Computed values

MnFe4Al3 in I4/mmm
functional: r2SCAN
density: 5.92 g/cm³
energy above competing phases: 132 meV/atom
cohesive energy: 4.20 eV/atom
states at Fermi level: 0.53 per eV per atom

Nb8Mn12Be3Zn in P2/m
functional: PBEsol
density: 8.28 g/cm³
energy above competing phases: 18 meV/atom
states at Fermi level: 1.12 per eV per atom